First-principles data

compound; symmetry; method; remark; magnetic moment [μB/atom]
Ca3MgTe4; Pm-3m; r²SCAN; -; 0.00
BaCu2O2; I4_1/amd; r²SCAN; -; 0.00
LiAcMo6Se6S2; P1; r²SCAN+rVV10; -; 0.00
BaLa6O4(PO4)4; P-1; HSE; -; 0.00
Ag11V12O36; Cm; r²SCAN; -; 0.02
RhBi2; P-1; r²SCAN+rVV10; -; 0.00
ZnSnBi2; I-42d; r²SCAN+rVV10; -; 0.00
Ba3MgAu5; P6_3/mcm; r²SCAN; -; 0.00
Bi2Se2S; Pnma; r²SCAN+rVV10; -; 0.00
Be4Sb2Te3; I4_1/amd; r²SCAN+rVV10; -; 0.00
Fe2C7O7S2; Pnma; r²SCAN+rVV10; -; 0.00
Li4Mg3O5; R-3m; r²SCAN; -; 0.00
SrO2; C2/c; r²SCAN; -; 0.00
Y7Ni22; Fm-3m; r²SCAN; -; 0.15
Sc2ZrRu2Ag2; I4/mmm; r²SCAN; -; 0.00
Hf21TlGe2C14Sb12; R-3; r²SCAN; -; 0.00
MoGa2; Cmcm; r²SCAN+rVV10; -; 0.00
MnIr2Al4; Immm; r²SCAN; -; 0.00
Rb4Hf3Te8; R-3m; r²SCAN+rVV10; -; 0.00
LiSn4Se4S4; F-43m; r²SCAN; -; 0.00
Co3Ni2Al3; P4/mmm; r²SCAN; the magnetic order is undecided; 0.66
ZrTe2O8; C2/m; r²SCAN; -; 0.00
Mo8Si15P; P4mm; r²SCAN; -; 0.00
TiGa2Al2; I4/mmm; r²SCAN; -; 0.00
CuGa14TaN16; Pmm2; r²SCANh; -; 0.00
Rb4NaIn2TaSe8; P4_2/nmc; r²SCAN+rVV10; -; 0.00
La3OsIr2In3; P-62m; r²SCAN; -; 0.00
Tl2CS3; Cmcm; r²SCAN+rVV10; -; 0.00
Pd4GaAl4; P-4c2; r²SCAN; -; 0.00
Mg6Cr2RhV9O24; C2/m; r²SCAN; -; 0.29
Si2(CN2)N2; Aea2; r²SCAN; -; 0.00
Heusler Ru2TaGa; Fm-3m; r²SCAN+rVV10; -; 0.00